{"compound": "amorphous Si65La35 oxynitride with 65% N", "method": "r2SCAN+rVV10", "remark": "a learned potential made the glass", "density [g/cm³]": 4.441, "Young's modulus [GPa]": 115, "mean coordination of the cations": 4.97, "mean bond length [Å]": 2.126, "formation energy [eV/atom]": -2.01}
{"compound": "non-crystalline Sn0.7In0.3O1.85", "method": "r2SCAN", "remark": "a learned potential made the glass", "static dielectric constant": 14.7}
{"compound": "non-crystalline Te36Sb34Se30", "method": "r2SCAN with HSE06's shift", "remark": "a learned potential made the glass", "refractive index at 1550 nm": 4.591}
{"compound": "non-crystalline Se64Ge18Sb18", "method": "r2SCAN", "remark": "a learned potential made the glass", "static dielectric constant": 13.4}
{"compound": "glassy ZrBaOxNy (Zr:Ba = 75:25, O:N = 87:13)", "method": "r2SCAN", "remark": "a learned potential made the glass", "static dielectric constant": 22.0}
{"compound": "amorphous Al60Ti40 oxide", "method": "r2SCAN with HSE06's shift", "remark": "a learned potential made the glass", "calculated Tauc gap [eV]": 4.20, "refractive index at 633 nm": 2.001}
{"compound": "non-crystalline ZrO2-TiO2-SiO2-Y2O3 (31.4 mol% TiO2, 18.4 mol% SiO2 and 8.1 mol% Y2O3, balance ZrO2)", "method": "r2SCAN", "remark": "a learned potential made the glass", "static dielectric constant": 17.9}
{"compound": "non-crystalline Se46Ge34Sb20", "method": "r2SCAN+rVV10", "remark": "a learned potential made the glass", "density [g/cm³]": 5.011, "Young's modulus [GPa]": 28.5, "mean coordination": 2.94, "mean bond length [Å]": 2.543, "formation energy [eV/atom]": -0.103}
{"compound": "non-crystalline Al0.5Ca0.41Si0.09O1.03N0.21", "method": "r2SCAN with HSE06's shift", "remark": "a learned potential made the glass", "calculated Tauc gap [eV]": 4.64, "refractive index at 633 nm": 1.777}
{"compound": "non-crystalline S46.7Te35.3Ge9Si9", "method": "a learned potential", "density [g/cm³]": 3.581, "number density [atoms/nm³]": 31.24, "mean coordination": 2.439}
{"compound": "non-crystalline ZrO2-HfO2-Nb2O5-Y2O3 (32.1 mol% HfO2, 14.2 mol% Nb2O5 and 9.3 mol% Y2O3, balance ZrO2)", "method": "r2SCAN", "remark": "a learned potential made the glass", "static dielectric constant": 22.6}
{"compound": "non-crystalline Se31Ge25Te24Sb20", "method": "r2SCAN with HSE06's shift", "remark": "a learned potential made the glass", "refractive index at 1550 nm": 4.028}